Calculated properties

r2SCAN run on sillimanite (Al2SiO5) in Pnma finished: bulk modulus B0 = 174 GPa; vs measured: bulk modulus 171.4 GPa (sillimanite)
r2SCAN run on cubic VTiN2 in Fd-3m, cubic finished: bulk modulus B0 = 266 GPa